First-principles data

According to DFT (r2SCAN), Al₂Ru (I4/mmm, no. 139) (uniaxially strained by +2.25% along [001]) has a volume of 14 Å³ per atom.
At the DFT (PBEsol) level, wurtzite InP (P63mc) (+1% uniaxial strain along [1-100]) shows an energy relative to the unstrained cell of 0.634 meV/atom and a uniaxial stress, positive in tension of 0.879 GPa.
At the DFT (r2SCAN) level, Na4HCl2Br (P2/m) shows a mean distance from the Na site to its 6 nearest neighbours of 2.797 Å.
According to PET-MAD-S 1.6 (machine-learned potential), AgCuScY (P4mm, no. 99) has an energy of formation of -0.3 eV per atom.
According to DFT (PBEsol), tetragonal O₃PbTi (uniaxially strained by +2% along [100]) has a lowest optical phonon at the zone centre (negative if imaginary) of 74.61 cm⁻¹.
At the hybrid DFT (HSE06) level, Ti3Ir2Pt (P4/mmm) (-2.4% biaxial strain in the (001) plane) shows a lowest optical phonon at the zone centre (negative if imaginary) of 64.40 cm⁻¹.
At the r2SCAN+SOC level, BaCuGe₂Pt (I4̄m2, no. 119) shows an energy of formation of -0.5 eV per atom.
At the DFT (r2SCAN) level, MoVW₂ (Fm3̄m, no. 225) (fixed Nb₂VMo cell) (remark: without LO-TO splitting) shows a top optical phonon of 262 cm⁻¹.
According to DFT (r2SCAN), TaNi2As2 (P-3m1) (on the lattice of HfNi2As2) has a mean distance to the nearest neighbour of 2.378 Å and a mean distance from the Ta site to its 12 nearest neighbours of 2.830 Å.
According to DFT (PBEsol), InMg₂N (P6₃/mmc, no. 194) has a lowest optical phonon at the zone centre (negative if imaginary) of 25.29 cm⁻¹, a resistivity from phonons at 300 K (in the basal plane) of 27.67 μΩ cm, a resistivity from phonons at 300 K (along c) of 129.8 μΩ cm, an electron-phonon coupling constant λ of 0.668 and an electrons' mean free path at 300 K of 5.067 nm.
At the DD-RSH-CAM level, Bi₄O₄Se₃ (Amm2, no. 38) (biaxially strained by -3.6% in the (010) plane) shows a calculated smallest direct gap of 1.776 eV.
According to HISS, B₄MoV (Immm, no. 71) has a calculated band gap of 0.0 eV.
According to r2SCAN+rVV10, NiCuAg3 (Cm) has a volume of 14 Å³ per atom.
According to DFT (r2SCAN), Ca₂LaS₃ (P3̄m1, no. 164) has an elastic constant C33 of 111.7 GPa, an elastic constant C44 of 54.81 GPa, a Poisson's ratio (Hill average) of 0.238, a longitudinal speed of sound in a polycrystal of 5.832 km/s, a transverse speed of sound in a polycrystal of 3.419 km/s and an elastic Debye temperature of 391.8 K.
According to AM05, Au₂MgSe₂SiTe₂ (C2, no. 5) has a volume of 27 Å³ per atom.
According to DFT (PBEsol), AgRbTe (P4/nmm, no. 129) has a mean electron mass of 0.13 electron masses.